DFT results

* trigonal NiHg3 (space group P-3m1, No. 164): r²SCAN density 12.70 g/cm³, energy above competing phases 127 meV/atom, cohesive energy 1.39 eV/atom, states at Fermi level 0.37 per eV per atom